Calculated properties

orthorhombic mercury(II) iodide (Pna21)
functional: r2SCAN+D4
calculated Kane energy at the minimum direct band gap: 1.56 eV
calculated offset of the absorption edge above Eg: 0.05 eV

trigonal bismuth sulfide chloride (P3m1)
functional: r2SCAN+rVV10
calculated Kane energy at the minimum direct band gap: 0.38 eV
calculated offset of the absorption edge above Eg: 0.13 eV

monoclinic AgNbMoO6 (P21)
functional: r2SCAN
calculated Kane energy at the minimum direct band gap: 0.11 eV

rhombohedral Cs2Na2BeP2 (R-3m), gap: HSE06, wavelength: 589, thickness: 500
functional: r2SCAN
calculated Kane energy at the minimum direct band gap: 0.00 eV

BaYCuS3 (Cmcm)
functional: r2SCAN
calculated Kane energy at the minimum direct band gap: 0.01 eV

hexagonal K3BaVS5 (P63mc)
functional: r2SCAN+rVV10
calculated Kane energy at the minimum direct band gap: 0.00 eV

orthorhombic perovskite barium hafnium sulfide
functional: r2SCAN
calculated Kane energy at the minimum direct band gap: 0.00 eV

rhombohedral Na4SrP2 (R-3m)
functional: r2SCAN+rVV10
calculated Kane energy at the minimum direct band gap: 3.36 eV
calculated offset of the absorption edge above Eg: 0.08 eV